DFT results

According to DFT-HSE06, substitutional Y on the Zr site paired with a H interstitial in baddeleyite (zirconium dioxide) (charge +1, spin 1/2, about C1 symmetry, nucleus: Zr with 7 O at 2.06 to 2.31 Å, 2.13 Å from the atom with the most spin) (remark: a lower, rearranged state exists; the sign means little, as η is near 1) has a ⁹¹Zr quadrupole coupling constant C_Q of -24.5 MHz and an EFG asymmetry (V_xx − V_yy)/V_zz of 0.96.